Calculated properties

[optB88-vdW//rev-vdW-DF2] the reaction MoO2Cl2(g) + CH3OH(g) → Mo(s) + HCHO(g) + O2(g) + 2 HCl(g) (remark: this method missed its lab check, putting depositions too far uphill): electronic reaction energy = 6.72 eV, reaction free energy with each gas at 1 bar (200 °C) = 5.21 eV, reaction free energy with each gas at 1 bar (300 °C) = 4.95 eV, reaction free energy with each gas at 1 bar (400 °C) = 4.70 eV
[r2SCAN+rVV10//rev-vdW-DF2] the reaction TaCp(CO)4(g) + 2 SiH4(g) → TaSi2(s) + 5/3 CH3CHCH2(g) + 4 CO(g) + 3/2 H2(g) (remark: this method missed its lab check, putting depositions too far uphill): electronic reaction energy = 0.94 eV, reaction free energy with each gas at 1 bar (200 °C) = -1.85 eV, reaction free energy with each gas at 1 bar (300 °C) = -2.45 eV, reaction free energy with each gas at 1 bar (400 °C) = -3.04 eV
[RPBE//rev-vdW-DF2] reaction Co(acac)2(g) + 2 SiH4(g) → CoSi2(s) + 3 C2H2(g) + 4 CO(g) + 8 H2(g), acac: acetylacetonate (remark: this method missed its lab check, putting depositions too far uphill): electronic reaction energy = 10.17 eV, reaction free energy with each gas at 1 bar (200 °C) = 0.70 eV, reaction free energy with each gas at 1 bar (300 °C) = -0.96 eV, reaction free energy with each gas at 1 bar (400 °C) = -2.63 eV
[rev-vdW-DF2] reaction Cu(hfac)(vtms)(g) + 3 Al(CH3)3(g) → CuAl2(s) + Al(hfac)(CH3)2(g) + vtms(g) + 7/3 CH3CCH(g) + 35/6 H2(g), hfac: hexafluoroacetylacetonate, vtms: vinyltrimethylsilane, SiC5H12 (remark: this method missed its lab check, putting depositions too far uphill): electronic reaction energy = 4.14 eV, reaction free energy with each gas at 1 bar (200 °C) = -0.01 eV, reaction free energy with each gas at 1 bar (300 °C) = -0.67 eV, reaction free energy with each gas at 1 bar (400 °C) = -1.34 eV
[RPBE//rev-vdW-DF2] the reaction Ru(EtCp)(dmpd)(g) + 28 H2O(g) → Ru(s) + 14 CO2(g) + 38 H2(g), dmpd: 2,4-dimethylpentadienyl (remark: this method missed its lab check, putting depositions too far uphill): electronic reaction energy = 12.12 eV, reaction free energy with each gas at 1 bar (200 °C) = -6.41 eV, reaction free energy with each gas at 1 bar (300 °C) = -8.87 eV, reaction free energy with each gas at 1 bar (400 °C) = -11.44 eV
[r2SCAN+rVV10//rev-vdW-DF2] the reaction Ni(CH2CHCH2)Cp(g) + 15/4 Al(CH3)3(g) → NiAl(s) + 11/4 Al(CH3)2Cp(g) + 27/4 H2(g) (remark: this method missed its lab check, putting depositions too far uphill): electronic reaction energy = 1.27 eV, reaction free energy with each gas at 1 bar (200 °C) = -1.59 eV, reaction free energy with each gas at 1 bar (300 °C) = -1.98 eV, reaction free energy with each gas at 1 bar (400 °C) = -2.39 eV
[r2SCAN+rVV10//rev-vdW-DF2] the reaction 5 Mo(N(CH3)2)4(g) + 3 SiH4(g) → Mo5Si3(s) + 16 HN(CH3)2(g) + 4 CH3NCH2(g) (remark: this method missed its lab check, putting depositions too far uphill): electronic reaction energy = -7.26 eV, reaction free energy with each gas at 1 bar (200 °C) = -15.43 eV, reaction free energy with each gas at 1 bar (300 °C) = -17.26 eV, reaction free energy with each gas at 1 bar (400 °C) = -19.06 eV
[optB88-vdW//rev-vdW-DF2] reaction Ni(iPr-amd)2(g) + 6 SiH2Cl2(g) → NiSi2(s) + 2 CH3CH(CH3)NC(CH3)NC(CH3)CH3(g) + 4 SiHCl3(g) + 5 H2(g), iPr-amd: N,N'-diisopropylacetamidinate (remark: this method missed its lab check, putting depositions too far uphill): electronic reaction energy = -0.35 eV, reaction free energy with each gas at 1 bar (200 °C) = -3.20 eV, reaction free energy with each gas at 1 bar (300 °C) = -3.69 eV, reaction free energy with each gas at 1 bar (400 °C) = -4.19 eV
[r2SCAN+rVV10//rev-vdW-DF2] reaction 2 NiCp(NO)(g) + 2 SiHCl3(g) + H2(g) → Ni2Si(s) + SiCl4(g) + 2 CpH(g) + 2 NO(g) + 2 HCl(g) (remark: this method missed its lab check, putting depositions too far uphill): electronic reaction energy = 1.62 eV, reaction free energy with each gas at 1 bar (200 °C) = 0.18 eV, reaction free energy with each gas at 1 bar (300 °C) = -0.12 eV, reaction free energy with each gas at 1 bar (400 °C) = -0.42 eV
[rev-vdW-DF2] the reaction 7/3 Al3Sc(s) + Al(C2H5)3(g) → 2 Al4C3(s) + 7/3 ScH2(s) + 31/6 H2(g) (remark: this method missed its lab check, putting depositions too far uphill): electronic reaction energy = -1.56 eV, reaction free energy with each gas at 1 bar (200 °C) = -4.49 eV, reaction free energy with each gas at 1 bar (300 °C) = -4.79 eV, reaction free energy with each gas at 1 bar (400 °C) = -5.09 eV
[r2SCAN+rVV10//rev-vdW-DF2] reaction TiCpCl3(g) + 12 Al(CH3)2Cl(g) → Al3Ti(s) + 6 Al(CH3)Cl2(g) + 3 AlCl(g) + 5/2 C2H2(g) + 18 CH3(g) (remark: this method missed its lab check, putting depositions too far uphill): electronic reaction energy = 41.49 eV, reaction free energy with each gas at 1 bar (200 °C) = 28.95 eV, reaction free energy with each gas at 1 bar (300 °C) = 26.74 eV, reaction free energy with each gas at 1 bar (400 °C) = 24.55 eV
[rev-vdW-DF2] reaction Rh(C2H4)2(acac)(g) + 14 HCOOH(g) → Rh(s) + 23 CO(g) + 29/2 H2(g) + 7 H2O(g), acac: acetylacetonate (remark: this method missed its lab check, putting depositions too far uphill): electronic reaction energy = 25.65 eV, reaction free energy with each gas at 1 bar (200 °C) = 1.64 eV, reaction free energy with each gas at 1 bar (300 °C) = -2.48 eV, reaction free energy with each gas at 1 bar (400 °C) = -6.60 eV
[rev-vdW-DF2] the reaction W(C6H6)2(g) + 2 SiCl4(g) + 4 H2(g) → WSi2(s) + 2 C6H6(g) + 8 HCl(g) (remark: this method missed its lab check, putting depositions too far uphill): electronic reaction energy = 2.44 eV, reaction free energy with each gas at 1 bar (200 °C) = 0.15 eV, reaction free energy with each gas at 1 bar (300 °C) = -0.33 eV, reaction free energy with each gas at 1 bar (400 °C) = -0.81 eV
[optB88-vdW//rev-vdW-DF2] the reaction Mo(C6H6)2(g) + 2/3 Si3H8(g) → MoSi2(s) + 2 C6H6(g) + 8/3 H2(g) (remark: this method missed its lab check, putting depositions too far uphill): electronic reaction energy = -3.10 eV, reaction free energy with each gas at 1 bar (200 °C) = -4.80 eV, reaction free energy with each gas at 1 bar (300 °C) = -5.13 eV, reaction free energy with each gas at 1 bar (400 °C) = -5.46 eV
[r2SCAN+rVV10//rev-vdW-DF2] reaction Ir(acac)3(g) + 9 HCOOH(g) → Ir(s) + 24 CO(g) + 39/2 H2(g), acac: acetylacetonate (remark: this method missed its lab check, putting depositions too far uphill): electronic reaction energy = 34.09 eV, reaction free energy with each gas at 1 bar (200 °C) = 6.29 eV, reaction free energy with each gas at 1 bar (300 °C) = 1.60 eV, reaction free energy with each gas at 1 bar (400 °C) = -3.11 eV
[r2SCAN+rVV10//rev-vdW-DF2] reaction 3 Mo(C6H6)2(g) + 2 SiH3Cl(g) → Mo3Si(s) + 6 C6H6(g) + SiCl2(g) + 3 H2(g) (remark: this method missed its lab check, putting depositions too far uphill): electronic reaction energy = -4.32 eV, reaction free energy with each gas at 1 bar (200 °C) = -7.84 eV, reaction free energy with each gas at 1 bar (300 °C) = -8.54 eV, reaction free energy with each gas at 1 bar (400 °C) = -9.25 eV